{"formula": "CaZnGa3", "case": "(100) film, about 8 Å thick", "xc": "DFT (PBEsol)", "lattice constant a [Å]": 4.135, "b-axis lattice constant [Å]": 10.99, "average distance from each atom to its closest neighbor [Å]": 2.668, "vertical height h between the lowest and highest atoms [Å]": 6.664}
{"formula": "Cd2HgTe3", "sg": "Pmn21", "xc": "hybrid DFT (HSE06)", "lattice constant a [Å]": 4.648, "b-axis lattice constant [Å]": 13.93, "unit-cell edge length c [Å]": 6.553, "theoretical density [g/cm3]": 6.328, "average distance from each atom to its closest neighbor [Å]": 2.841, "closest atom–atom distance [Å]": 2.840}